Simulation summary

With SevenNet-0 (machine-learned potential), we obtain for SrCd4Ge3 in P4/mmm a minimum optical phonon frequency ω_min at the Γ point (imaginary modes negative) of 16.92 1/cm.
With MACE-MPA-0 (machine-learned potential), we obtain for SnSb2O6 in P-31m a minimum optical phonon frequency ω_min at the Γ point (imaginary modes negative) of 61.99 1/cm.
With DFT-PBEsol, we obtain for CdZn2Se3 in P3m1 a minimum optical phonon frequency ω_min at the Γ point (imaginary modes negative) of 35.39 1/cm.
With PET-OMAD-S (machine-learned potential), we obtain for Li2HgGeS3Se in Cm a minimum optical phonon frequency ω_min at the Γ point (imaginary modes negative) of 47.05 1/cm.
With DFT-PBEsol, we obtain for LuRu2BP in Cmcm a minimum optical phonon frequency ω_min at the Γ point (imaginary modes negative) of 90.03 1/cm.
With DFT (LDA), we obtain for Cs2HfF4Cl2 in C2/m (remark: doubtful: it relaxed to a cell whose proportions differ from the given one's by over 8%) a minimum optical phonon frequency ω_min at the Γ point (imaginary modes negative) of 36.51 1/cm.
With PET-OMAD-S (machine-learned potential), we obtain for Ca2AuCu4As3 in P-4m2 a minimum optical phonon frequency ω_min at the Γ point (imaginary modes negative) of 38.06 1/cm.
With PET-OMat-S (machine-learned potential), we obtain for TiNi2Zn in P4/mmm a minimum optical phonon frequency ω_min at the Γ point (imaginary modes negative) of 156.2 1/cm.
Calculations on TiCoPtZn in F-43m with PET-OMat-S (machine-learned potential) (remark: not the ground state) yield a minimum optical phonon frequency ω_min at the Γ point (imaginary modes negative) of 150.5 1/cm.
Calculations on Rh2Cu7 in P-31m with SevenNet-l3i5 (machine-learned potential) yield a minimum optical phonon frequency ω_min at the Γ point (imaginary modes negative) of 70.68 1/cm.
With SevenNet-l3i5 (machine-learned potential), we obtain for Pd7Al3 in C2/m a minimum optical phonon frequency ω_min at the Γ point (imaginary modes negative) of 78.13 1/cm.
Calculations on Cd6Ni in R-3 with DFT-HSE06 yield a minimum optical phonon frequency ω_min at the Γ point (imaginary modes negative) of 62.82 1/cm.